formula & space group & theory & remark & result \\
\hline
BaCaCdSb2 & Cmc21 & r2SCAN+rVV10 & - & elastic constant (C44) 17.6 GPa; elastic constant (C55) 24.9 GPa; elastic constant (C66) 38.3 GPa \\
Sr3CuSb2O9 & C2/m & r2SCAN meta-GGA & elastically unstable & elastic constant (C46) 69.5 GPa \\